| Crystal | Space group | Case | Functional | Result | lab value |
|---|---|---|---|---|---|
| SnRhIrHf | No. 119 | - | PET-OMAD-S (machine-learned potential) | lowest optical phonon at the zone centre (negative if imaginary) 112.8 cm⁻¹ | - |
| La2InGa | Fm-3m | - | GGA-PBEsol | lowest optical phonon at the zone centre (negative if imaginary) 107.3 cm⁻¹ | - |
| Ni₂ZrMg | No. 225 | applied [001]–[110] shear of +1.5% | PET-MAD-S 1.6 (machine-learned potential) | lowest optical phonon at the zone centre (negative if imaginary) 91.86 cm⁻¹ | - |
| Mg2Zn3S4Se | R3m | on the lattice of Mg2Cd3S4Se | r²SCAN | lowest optical phonon at the zone centre (negative if imaginary) 40.42 cm⁻¹ | - |
| rock-salt BaO | Fm-3m | +2.4% biaxial strain in the (001) plane | LDA | lowest optical phonon at the zone centre (negative if imaginary) -43.75 cm⁻¹; mean electronic relative permittivity 4.274; long-wavelength refractive index (mean over directions) 2.067; birefringence (extraordinary less ordinary index) 0.026 | unstrained BaO (Fm-3m): electronic permittivity 4 (square of refractive index), refractive index 1.98 (at 589 nm, made by fusion) |
| ZnBeTe₂ | No. 26 | - | GGA-PBEsol | lowest optical phonon at the zone centre (negative if imaginary) 46.17 cm⁻¹; mean electronic relative permittivity 8.151; mean lattice thermal conductivity at 300 K 17.76 W/(m K); mean lattice thermal conductivity at 300 K with a single isotope of each element 18.93 W/(m K); long-wavelength refractive index (mean over directions) 2.855 | - |
| M'-type TaGdO₄ | - | under biaxial strain of +1% in the (001) plane | HSE | lowest optical phonon at the zone centre (negative if imaginary) 99.13 cm⁻¹ | - |
| BiSnAu | No. 156 | - | HSE | lowest optical phonon at the zone centre (negative if imaginary) 79.33 cm⁻¹ | - |
| GaIrS | No. 31 | - | GGA-PBEsol | lowest optical phonon at the zone centre (negative if imaginary) 93.70 cm⁻¹ | - |
| Ge2BiGaSe5 | Cm | - | PET-OMat-S (machine-learned potential) | lowest optical phonon at the zone centre (negative if imaginary) -120.5 cm⁻¹ | - |
| AlFrTe₂ | No. 194 | - | r²SCAN | lowest optical phonon at the zone centre (negative if imaginary) 28.16 cm⁻¹; mean electronic relative permittivity 7.342; long-wavelength refractive index (mean over directions) 2.710 | - |
| Mg2Cd2SeS3 | P1 | - | GGA-PBEsol | lowest optical phonon at the zone centre (negative if imaginary) 38.38 cm⁻¹; mean electronic relative permittivity 5.707; long-wavelength refractive index (mean over directions) 2.389 | - |